Calculated properties

## La6As3PS2 in C2/m, (100) surface, ending in La2AsS over La2AsP
r2SCAN+rVV10 results
shift of the outer La atoms toward the vacuum, relative to the slab midplane: -0.10 Å
shift of the outer S atoms toward the vacuum, relative to the slab midplane: -0.02 Å
shift of the outer As atoms toward the vacuum, relative to the slab midplane: 0.06 Å

## CrScO3(1 2 1) surface in Pnma, O-terminated, with 2 O, O, O, Sc and Sc beneath
r2SCAN+U results
shift of the outer O atoms toward the vacuum, relative to the slab midplane: -0.08 Å

## SnRb2As2(0 1 0) surface in Ibam, Rb-terminated, with As beneath, from the bulk band edges
HSE06 results
IP: 3.18 eV

## SrZn2Sb2 in P-3m1, interstitial H
HSE06 results
remark: further charges may be stable
(+/-) thermodynamic transition level above the valence band edge: 0.09 eV
(+/-) thermodynamic transition level below the conduction band edge: 0.29 eV